Calculated properties

| Crystal | Space group | Functional | Remark | Highest phonon wavenumber at q = 0 (without LO–TO splitting) [cm-1] |
|---|---|---|---|---|
| tetragonal IrSc2O6 | #136 | MACE-MPA-0 (machine-learned potential) | without LO-TO splitting | 697 |
| hexagonal InNi2Y | #194 | MACE-MPA-0 (machine-learned potential) | without LO-TO splitting | 193 |
| rhombohedral TlLuPo2 | #166 | DFT-PBEsol | without LO-TO splitting | 123 |
| orthorhombic CoTi3Si2 | #58 | DFT-PBEsol | without LO-TO splitting | 462 |
| orthorhombic Pd3Tl2Se4 | #69 | DFT-PBEsol | without LO-TO splitting | 253 |
| Ru2Co2NiAl5 | R-3m | SevenNet-l3i5 (machine-learned potential) | without LO-TO splitting | 346 |
| rhombohedral Pd2BaGe | #166 | DFT-PBEsol | without LO-TO splitting | 205 |
| V5MnFe4 | P4/mmm | SevenNet-0 (machine-learned potential) | without LO-TO splitting | 264 |